With r2SCAN, we obtain for the 19 O atoms (those within 4 Å of the defect) at an O vacancy holding two H (charge 0; as two H on metals; the missing O was bonded to 1 Ga and 3 Zn; nearest metals Ga at 1.6 Å, Zn at 2.1 Å, Zn at 2.2 Å, Zn at 3.0 Å and Zn at 3.5 Å) in amorphous oxide of Ga and Zn in the atomic ratio 1:5 (remark: not checked against measurements; a learned potential made the glass; includes a lasting rearrangement of the glass) a mean initial-state O 1s binding-energy shift (relative to the same atoms without the defect) of -0.07 eV.

Calculations on the 12 O atoms (those within 4 Å of the defect) at an O vacancy (charge +2; the missing O was bonded to 1 In, 1 Ga and 1 Zn; nearest metals Zn at 2.5 Å, In at 2.8 Å, Ga at 2.9 Å, Ga at 3.2 Å and Zn at 3.3 Å) in amorphous In-Ga-Zn oxide (In:Ga:Zn = 1:2:1) with r2SCAN (remark: not checked against measurements; a learned potential made the glass; without the cell's charged background, about 0.2 eV higher per unit of positive charge) yield a mean initial-state O 1s binding-energy shift (relative to the same atoms without the defect) of 0.16 eV.

With r2SCAN, we obtain for the 12 non-hydroxyl O atoms (those within 4 Å of the defect) at interstitial H (charge +1; as a hydroxyl; nearest metals Zn at 2.3 Å, Zn at 2.4 Å, Zn at 2.5 Å, Zn at 2.6 Å and In at 2.8 Å) in amorphous In-Ga-Zn oxide (In:Ga:Zn = 1:3:6) (remark: not checked against measurements; a learned potential made the glass; includes a lasting rearrangement of the glass; without the cell's charged background, about 0.2 eV higher per unit of positive charge) a mean initial-state O 1s binding-energy shift (relative to the same atoms without the defect) of -0.04 eV.

With r2SCAN, we obtain for the 12 O atoms (those within 4 Å of the defect) at interstitial H (charge -1; as H on metal; nearest metals Ga at 1.6 Å, Ga at 1.6 Å, Ga at 2.5 Å, Ga at 3.1 Å and Ga at 3.3 Å) in amorphous In-Ga-Zn-O (In:Ga:Zn = 1:4:1) (remark: not checked against measurements; a learned potential made the glass; usually not the lowest form at this charge; includes a lasting rearrangement of the glass; without the cell's charged background, about 0.2 eV higher per unit of positive charge) a mean initial-state O 1s binding-energy shift (relative to the same atoms without the defect) of -0.01 eV.

Calculations on the 12 O atoms (those within 4 Å of the defect) at an O vacancy holding one H (charge +1; as H on metal; the missing O was bonded to 2 In and 1 Ga; nearest metals In at 2.1 Å, In at 2.3 Å, Ga at 2.7 Å, Zn at 3.0 Å and Ga at 3.2 Å) in amorphous In-Ga-Zn-O (In:Ga:Zn = 2:1:3) with r2SCAN (remark: not checked against measurements; a learned potential made the glass; includes a lasting rearrangement of the glass; without the cell's charged background, about 0.2 eV higher per unit of positive charge) yield a mean initial-state O 1s binding-energy shift (relative to the same atoms without the defect) of 0.17 eV.